HSE06 + spin-orbit coupling run on monoclinic BaAs₂P in C2/m, electrons in the conduction band finished: thermopower S with 1e+18 carriers/cm³ at room temperature = -436 uV/K, thermopower S with 1e+19 carriers/cm³ at room temperature = -241 uV/K, thermopower S with 1e+20 carriers/cm³ at room temperature = -76 uV/K, thermopower S with 1e+21 carriers/cm³ at room temperature = -34 uV/K
r²SCAN + spin-orbit coupling run on Ga2Te5 in I4/m, electrons (remark: The undoped crystal's own electrons and holes change the coefficient by 10 μV/K or more up to 10¹⁸ per cm³ at 900 K, and the second set's often at heavier doping and lower temperature too. Those values hang on the gap, and on giving electrons and holes the same relaxation time. r2SCAN usually makes a gap too narrow. HSE06 gives these bands a gap of 1.44 eV) finished: thermopower S with 1e+18 carriers/cm³ at room temperature = -440 uV/K, thermopower S with 1e+19 carriers/cm³ at room temperature = -251 uV/K, thermopower S with 1e+20 carriers/cm³ at room temperature = -107 uV/K, thermopower S with 1e+21 carriers/cm³ at room temperature = -49 uV/K
r²SCAN + spin-orbit coupling run on sphalerite ZnSe, p-type transport finished: thermopower S with 1e+18 carriers/cm³ at 600 K = 603 uV/K, thermopower S with 1e+19 carriers/cm³ at 600 K = 406 uV/K, thermopower S with 1e+20 carriers/cm³ at 600 K = 220 uV/K, thermopower S with 1e+21 carriers/cm³ at 600 K = 92 uV/K
r²SCAN+U run on ZnMnO3 in R-3 finished: vib. free energy (50 K) = 72 meV per atom, vib. free energy (100 K) = 71 meV per atom, vib. free energy (200 K) = 64 meV per atom, vib. free energy (298 K) = 50 meV per atom, vib. free energy (600 K) = -27 meV per atom, vib. free energy (1000 K) = -185 meV per atom
DFT-r2SCAN run on hexagonal MoN₂ in P-6m2 finished: Mo phonon band center = 308 1/cm, N phonon band center = 660 1/cm
HSE06 + spin-orbit coupling run on cubic LiCa₄B₃N₆ in Im-3m, p-type transport finished: thermopower S with 1e+18 carriers/cm³ at 900 K = 707 uV/K, thermopower S with 1e+19 carriers/cm³ at 900 K = 509 uV/K, thermopower S with 1e+20 carriers/cm³ at 900 K = 313 uV/K, thermopower S with 1e+21 carriers/cm³ at 900 K = 137 uV/K
r²SCAN+rVV10 run on rhombohedral NaBa₃TaS₆ in R-3c finished: root-mean-square displacement of sulfur along the c axis at 298 K = 0.097 Å, rms thermal displacement of S atoms normal to the c axis at 298 K = 0.099 Å
DFT-r2SCAN run on monoclinic La₂SiO₅, at T = 300 K finished: cubic anharmonicity of the forces at classical thermal amplitudes as a percentage of the harmonic term = 14, percent of heat-carrying phonon scattering due to four-phonon processes = 6, percentage of κ_lat carried by phonon coherences = 16
DFT-r2SCAN run on orthorhombic ZrSn₂ in Fddd finished: percent change in lattice parameter a per 1% change in volume = 0.39, percentage b-axis strain at 1% volumetric strain = 0.42, Δc/c (%) per 1% ΔV/V = 0.18
r²SCAN+rVV10 run on Eu3As2S8 in R-3c, at 300 K finished: lattice thermal conductivity along the a axis = 0.31 W m⁻¹ K⁻¹, lattice thermal conductivity along [010] = 0.31 W m⁻¹ K⁻¹, lattice thermal conductivity along [001] = 0.63 W m⁻¹ K⁻¹
HSE06 + spin-orbit coupling run on tetragonal AgBiMo₂O₈ in I-4, electrons in the conduction band finished: thermopower S with 1e+18 carriers/cm³ at 900 K = -744 uV/K, thermopower S with 1e+19 carriers/cm³ at 900 K = -546 uV/K, thermopower S with 1e+20 carriers/cm³ at 900 K = -348 uV/K, thermopower S with 1e+21 carriers/cm³ at 900 K = -160 uV/K
r²SCAN+U and HSE06 run on LiMnFeF6 in P321 finished: frequency of the highest polar LO mode = 592 1/cm
r²SCAN + spin-orbit coupling run on monoclinic BaSrTiSe₄ in P2₁/m, p-type transport finished: thermopower S with 1e+18 carriers/cm³ at 900 K = 726 uV/K, thermopower S with 1e+19 carriers/cm³ at 900 K = 528 uV/K, thermopower S with 1e+20 carriers/cm³ at 900 K = 330 uV/K, thermopower S with 1e+21 carriers/cm³ at 900 K = 132 uV/K
r²SCAN+rVV10 run on monoclinic Si₂SeS₃ in Cm finished: gravimetric heat capacity at constant volume (298 K) = 0.535 J g⁻¹ K⁻¹
r²SCAN + spin-orbit coupling run on YbZn2As2 in P-3m1, holes (remark: The undoped crystal's own electrons and holes change the coefficient by 10 μV/K or more up to 10²¹ per cm³ at 300 K, up to 10²¹ at 600 K and up to 10²¹ at 900 K, and the second set's often at heavier doping and lower temperature too. Those values, of which some even have their sign reversed, hang on the overlap, and on giving electrons and holes the same relaxation time. r2SCAN can close a real gap. HSE06 gives these bands a gap of 0.55 eV; The holes are so heavy that they may hop rather than move in bands, which the calculation assumes) finished: thermopower S with 1e+18 carriers/cm³ at room temperature = -50 uV/K, thermopower S with 1e+19 carriers/cm³ at room temperature = -50 uV/K, thermopower S with 1e+20 carriers/cm³ at room temperature = -51 uV/K, thermopower S with 1e+21 carriers/cm³ at room temperature = -54 uV/K
DFT-r2SCAN run on Mg2InNbO6 in R3 finished: temperature coefficient of the conduction band edge at room temperature (fixed lattice) = -0.23 meV/K, CBM ZPR (fixed lattice) = -255 meV, phonon-induced CBM shift at room temperature in a fixed cell = -285 meV
HSE06 + spin-orbit coupling run on monoclinic Bi₂Te₂Se in P2₁/m, electrons in the conduction band finished: peak thermoelectric power factor per relaxation time at room temperature for a thermopower magnitude of 100 μV/K or more = 21 ×10¹⁰ W/(m K² s)
DFT-r2SCAN run on monoclinic SrGa₂O₄ in P2₁ (remark: signs depend on the cell's orientation) finished: piezoelectric coefficient d34 = 3.9 pC/N, piezoelectric coefficient d36 = -2.5 pC/N
DFT-r2SCAN run on orthorhombic Be₂PN₃ in Cmc2₁ finished: C44 = 180 GPa, C55 = 165 GPa, C66 = 189 GPa
DFT-r2SCAN run on monoclinic In(NO₃)₃ in Cc finished: powder d_eff = 1.43 pm/V, max. d_SHG (all polarizations parallel) = 2.93 pm/V, Miller coefficient = 0.627 pm/V
DFT-r2SCAN run on cubic AgMnCr₄Se₈ in F-43m finished: high-frequency edge of the phonon DOS = 273 1/cm, DOS-weighted average phonon frequency ωav = 165 1/cm, Debye temp. (from avg. phonon frequency) = 317 K, largest gap in the phonon spectrum = 14 1/cm, E_ZPE = 30.7 meV per atom, gravimetric heat capacity at constant volume (298 K) = 0.328 J g⁻¹ K⁻¹
r²SCAN + spin-orbit coupling run on monoclinic RhSnS in P2₁/c, p-type transport (remark: The undoped crystal's own electrons and holes change the coefficient by 10 μV/K or more up to 10¹⁸ per cm³ at 300 K, up to 10¹⁹ at 600 K and up to 10²⁰ at 900 K, and the second set's often at heavier doping and lower temperature too. Those values hang on the gap, and on giving electrons and holes the same relaxation time. r2SCAN usually makes a gap too narrow. HSE06 gives these bands a gap of 0.53 eV) finished: thermopower S with 1e+18 carriers/cm³ at 600 K = 200 uV/K, thermopower S with 1e+19 carriers/cm³ at 600 K = 244 uV/K, thermopower S with 1e+20 carriers/cm³ at 600 K = 225 uV/K, thermopower S with 1e+21 carriers/cm³ at 600 K = 77 uV/K
DFT-r2SCAN run on orthorhombic Ca₂ZnO₃ in Cmc2₁ finished: C44 = 59.4 GPa, C55 = 53.6 GPa, C66 = 15.1 GPa
r²SCAN + spin-orbit coupling run on BaAg2SnS4 in I222, electrons (remark: The undoped crystal's own electrons and holes change the coefficient by 10 μV/K or more up to 10¹⁸ per cm³ at 900 K, and the second set's often at heavier doping and lower temperature too. Those values hang on the gap, and on giving electrons and holes the same relaxation time. r2SCAN usually makes a gap too narrow. HSE06 gives these bands a gap of 1.38 eV) finished: thermopower S with 1e+18 carriers/cm³ at room temperature = -351 uV/K, thermopower S with 1e+19 carriers/cm³ at room temperature = -167 uV/K, thermopower S with 1e+20 carriers/cm³ at room temperature = -48 uV/K